Calculated properties

Compound  Space group  System  Method  Result
AlN  P63mc  recoiling Al atom, wurtzite structure, bonded to 4 N, 192-atom cell at 0 K, kicked along [-0.7 1 -0.3 0.12], 50° from pointing at a bonded neighbour, on a line that passes 0.8 Å from the Al atom 3.0 Å ahead  r²SCAN molecular dynamics  greatest kinetic energy of any other atom (after a recoil of 35.7 eV) 5.5 eV; greatest kinetic energy of any other atom (after a recoil of 39.1 eV) 6.2 eV; greatest kinetic energy of any other atom (after a recoil of 42.8 eV) 6.9 eV
SiC  P63mc  recoiling Si atom, 4H polytype, on one of the polytype's inequivalent sites, bonded to 4 C, 192-atom cell at 0 K, kicked along [0.83 -1 0.17 -0.06], 51° from pointing at a bonded neighbour, on a line that passes 0.6 Å from the C atom 3.6 Å ahead  r²SCAN molecular dynamics  greatest kinetic energy of any other atom (after a recoil of 11.9 eV) 2.4 eV; greatest kinetic energy of any other atom (after a recoil of 14.3 eV) 2.9 eV; greatest kinetic energy of any other atom (after a recoil of 17.2 eV) 3.5 eV; greatest kinetic energy of any other atom (after a recoil of 20.6 eV) 4.3 eV; greatest kinetic energy of any other atom (after a recoil of 24.8 eV) 4.6 eV; greatest kinetic energy of any other atom (after a recoil of 29.7 eV) 4.6 eV
silicon  Fd-3m  primary knock-on silicon atom, bonded to 4 Si, 144-atom cell at 0 K, kicked along [-0.04 -0.73 1], 35° from pointing at a bonded neighbour, on a line that passes 0.6 Å from the Si atom 3.8 Å ahead  r²SCAN molecular dynamics  greatest kinetic energy of any other atom (after a recoil of 20.6 eV) 4.4 eV; greatest kinetic energy of any other atom (after a recoil of 24.8 eV) 5.0 eV; greatest kinetic energy of any other atom (after a recoil of 27.1 eV) 5.2 eV; greatest kinetic energy of any other atom (after a recoil of 29.7 eV) 5.5 eV
silica  -  primary knock-on silicon atom, α-quartz structure, bonded to 4 O, 180-atom cell at 0 K, kicked along [0.5 0.5 -1 -0.51], 36° from pointing at a bonded neighbour, on a line that passes 0.7 Å from the O atom 3.4 Å ahead  r²SCAN molecular dynamics  greatest kinetic energy of any other atom (after a recoil of 11.9 eV) 2.9 eV; greatest kinetic energy of any other atom (after a recoil of 17.2 eV) 4.3 eV; greatest kinetic energy of any other atom (after a recoil of 20.6 eV) 5.2 eV; greatest kinetic energy of any other atom (after a recoil of 24.8 eV) 6.1 eV; greatest kinetic energy of any other atom (after a recoil of 29.7 eV) 7.3 eV; greatest kinetic energy of any other atom (after a recoil of 35.7 eV) 8.5 eV